Simulation summary

According to TASK, oxygen interstitial near the heterointerface of an amorphous ZrO2 film on amorphous Al2O3 (5.3 Å inward from interface 1 in amorphous ZrO2, bonded to 1 O + 2 Zr at q = +2 and to 3 Zr at q = -2) (remark: one site in one model; shallow levels aren't counted; the defect moves or rebonds away from this site; its depth differs with its charge) has a stable defect charge at E_F − E_V = 0, with E_V that of a-ZrO2 of 2 e and a q(E_F = E_CBM), a-ZrO2 of -2 e.